Calculated properties

At the r²SCAN level, In<sub>2</sub>SeBr<sub>6</sub> (I4/m) shows a conduction-band effective mass of 0.50 m_e.